Calculated properties

formula & symmetry & method & ΔE relative to Ia-3 [meV per atom] \\
\hline
In2O3 (indium oxide) & P-3m1 & SevenNet-0 (machine-learned potential) & 154.3 \\